Computed values

crystal; space group; theory; result
rhombohedral NaLaBi2O6; R3; GGA-PBEsol; Debye temperature from elastic wave velocities 314.2 K
Sc2AsPS8; P1; DFT-LDA; atomic volume 20.7 Å³ per atom
Cd6Zn2Se5Te3; P3m1; r2SCAN0; calculated lowest direct band-gap energy E_dir 1.817 eV
MgPtP; P-6m2; GGA-PBEsol; lowest ω_opt(Γ) (< 0 if imaginary) 155.2 cm⁻¹